Calculated properties

DFT-r2SCAN gives stannite Cu2CdSiTe4 in I-42m (remark: without LO-TO splitting) a highest phonon wavenumber at q = 0 (without LO–TO splitting) of 350 1/cm.
DFT-r2SCAN gives rock-salt ZrN in Fm-3m ([111] axis strained uniaxially by -3%) a ρ(300 K) of 13.8 μΩ cm. Measurements on unstrained ZrN (NaCl type, Fm-3m) find a resistivity of 13.6 μΩ cm (298 K).